compound; case; functional; remark; result
amorphous ternary oxide containing indium and gallium in a mole ratio of 3 to 1; "O atom (bonded to 4 In; to 3 In without the defect; 2.69 Å from the defect) at interstitial H (charge -1; as H on metal; nearest metals In at 1.8 Å, In at 2.1 Å, In at 3.1 Å, In at 3.5 Å and In at 3.7 Å)"; LAK on r2SCAN geometries; "such values missed their lab check; a learned potential made the glass; usually not the lowest form at this charge"; NQCC C_Q for ¹⁷O 2.35 MHz
gaseous ZrCp2H2; -; PBE0-D3(BJ); -; "shortest Zr–C bond distance between the central atom and a ligand 2.471 Å; r_max(Zr–C), central atom to ligand 2.515 Å; Zr-H bond distance, center to ligand 1.861 Å; IAO atomic charge at the Zr centre 1.06 e; QTAIM atomic charge q(Zr) at the central atom 2.01 e"
adlayer of tmeda on Ni/Si-terminated NiSi(111); 1.16 nm² cell, tmeda: tetramethylethylenediamine; rev-vdW-DF2; -; "work function for an areal density of 0.9 adsorbates per nm² 3.00 eV; mean net charge per adsorbate from Bader analysis, coverage 0.9 per nm² -0.02 e; work function for an areal density of 1.7 adsorbates per nm² 2.88 eV; mean net charge per adsorbate from Bader analysis, coverage 1.7 per nm² -0.06 e; work function for an areal density of 2.6 adsorbates per nm² 2.14 eV; mean net charge per adsorbate from Bader analysis, coverage 2.6 per nm² -0.06 e"
amorphous InGaZnO4 generated with a cooling rate of 3 K/ps; "Ga atom (neighbours O at 1.89, 1.90, 1.96 and 2.30 Å; nearest metal Zn at 2.78 Å; 1.51 Å from the defect) with the most spin in its sphere at an O vacancy (charge +1; the missing O was bonded to 1 Ga and 2 Zn; nearest metals Ga at 1.5 Å, Zn at 2.0 Å, Zn at 2.0 Å, Ga at 2.9 Å and Ga at 3.0 Å)"; r²SCAN; "a learned potential made the glass; this form is never the stable one in HSE06"; "local s spin magnetization inside the PAW sphere 0.099 electrons; p spin population ρ_p inside the atom's PAW sphere 0.094 electrons; d-projected spin population within the atomic PAW sphere 0.008 electrons"